Computed values

HSE06+D3 gives Ga4Se3S in P63mc (at 4.5 GPa) a change in volume of -9.525 %.
SevenNet-l3i5 (machine-learned potential) gives La$_2$InTe in R$\bar{3}$m (remark: doubtful: it relaxed to a cell whose proportions differ from the given one's by over 8%) a shear modulus (Hill average) of 17.98 GPa, a Young's modulus (Hill average) of 46.34 GPa, an elastic constant C11 of 56.22 GPa, an elastic constant C12 of 17.13 GPa, an elastic constant C13 of 32.60 GPa and an elastic constant C33 of 55.32 GPa.